Simulation summary

Within PBEsol+DMFT, a neutral missing oxygen atom (VO) (site 4 of 4) in Ag$_{3}$MnP$_{2}$O$_{8}$ (P$\bar{1}$) (42-atom cell) is found to have a largest lasting moment of a d shell in the paramagnet of 3.933 μB and a largest instantaneous moment of a d shell of 4.000 μB.